Calculations on K2TlAgH4 [Imm2] with HSE06 hybrid DFT (remark: doubtful: the cell and its end members may not have kept one structure) yield an enthalpy of mixing ΔH_mix from the Imm2 end members Tl3AgH4 and K3AgH4 of -108.9 meV/atom.